Simulation summary

Compound; Theory; Remark; E − E(P43212) [meV per atom]
4H-Ge; r2SCAN meta-GGA; doubtful: it includes the strain energy of another functional's geometry; -159.5